First-principles data

[PBEsol] tetragonal MnFePd2 [I4/mmm, tetragonal], at the lattice parameters of TiFePd2: near-Fermi-level density of states (DOS, window half-width ≈ 0.2 eV) = 0.922 states/eV per atom, average band velocity magnitude at EF = 3.123 10⁵ m/s, degree of spin polarisation around EF = -59.35 %, Voigt–Reuss–Hill shear modulus = 61.01 GPa, Hill-averaged Young's modulus = 162.1 GPa, elastic stiffness c11 = 198.8 GPa
[mTASK] monoclinic SbI2 [C2/m, monoclinic]: theoretical energy band gap = 1.25 eV
[HSE06] ZrFeCo4 [F-43m]: net magnetic moment μ = 1.47 Bohr magnetons per atom
[PET-OMat-S (machine-learned potential)] tetragonal MoPt4Ni4 [I4/mmm, tetragonal]: elastic stiffness c44 = 111.2 GPa, Voigt-Reuss-Hill Poisson ratio ν_VRH = 0.330, longitudinal sound velocity vl (polycrystalline) = 4.677 km/s, polycrystalline transverse sound velocity = 2.356 km/s, Debye temperature ΘD from the average sound velocity = 329.3 K
[r2SCAN] monoclinic GeAl2S4 [C2/m, monoclinic]: ρ = 3.166 g/cm^3, mean NN distance = 2.419 Å, a = 13.59 Å, b-axis lattice constant = 3.565 Å, c lattice constant = 6.019 Å, β (conventional cell) = 113.6 °
[PET-OMAD-S (machine-learned potential)] Cu3In2Ag [Amm2]: V/N = 15.5 A^3/atom
[BLYP] tetragonal Sc6In2CN [P4/mmm, tetragonal]: V/N = 19.0 A^3/atom
[PBEsol+SOC] MnAl2TiO6 [R3] (remark: not the ground state): maximum site-projected spin moment = 4.354 Bohr magnetons, maximum absolute m_orb over all atomic sites = 0.001 Bohr magnetons
[PET-OMAD-S (machine-learned potential)] tetragonal MgHfPtZn [P4_2/mmc, tetragonal], +1.2% biaxial strain parallel to (001): V/N = 16.8 A^3/atom
[r2SCAN] V4IrNi3 [R-3m], at 3 GPa (remark: doubtful): net magnetic moment μ = 0.30 Bohr magnetons per atom
[PBEsol] TaZnGa2 [P4/mmm] (remark: doubtful): average band velocity magnitude at EF = 6.043 10⁵ m/s
[LDA] ZrNbC [P-3m1], at 5 GPa: near-Fermi-level density of states (DOS, window half-width ≈ 0.4 eV) = 0.742 states/eV per atom
[r2SCAN] monoclinic ZrHf3Si3Ge [Pm, monoclinic]: theoretical energy band gap = 0.00 eV
[r2SCAN+rVV10] trigonal Zr2TiSe3Te3 [P3m1, trigonal]: near-Fermi-level density of states (DOS, window half-width ≈ 0.2 eV) = 0.246 states/eV per atom
[mBEEF] tetragonal Al5N2P2Sb [I-4m2, tetragonal] (remark: doubtful): near-Fermi-level density of states (DOS, window half-width ≈ 0.2 eV) = 0.147 states/eV per atom
[LDA] HfTiZr2O2 [P1]: near-Fermi-level density of states (DOS, window half-width ≈ 0.4 eV) = 0.401 states/eV per atom
[HSE06] orthorhombic ScZr2Ag3Al3 [Amm2, orthorhombic]: theoretical energy band gap = 0.00 eV
[PBEsol] hexagonal Fe6In2SnSb [P-6m2, hexagonal]: theoretical energy band gap = 0.00 eV
[HSE06] HfZr2Pt4As4 [I-42m]: theoretical energy band gap = 0.92 eV
[HISS+SOC] Ti6AlGa2N3 [C2/m]: near-Fermi-level density of states (DOS, window half-width ≈ 0.4 eV) = 0.295 states/eV per atom
[r2SCAN] orthorhombic CaAg2SnS4 [I222, orthorhombic]: directionally averaged hole effective mass (harmonic mean) = 0.449 m₀
[PBEsol] hexagonal YIr2In [P6_3/mmc, hexagonal], +1.5% uniaxial deformation along [1-100]: theoretical energy band gap = 0.00 eV
[BEEF-vdW] CoNiPt2 [Pmm2]: near-Fermi-level density of states (DOS, window half-width ≈ 0.4 eV) = 1.223 states/eV per atom, degree of spin polarisation around EF = -47.79 %, maximum site-projected spin moment = 1.911 Bohr magnetons
[PBEsol] cubic In3AlO [Pm-3m, cubic]: enthalpy of formation = -0.12 eV/atom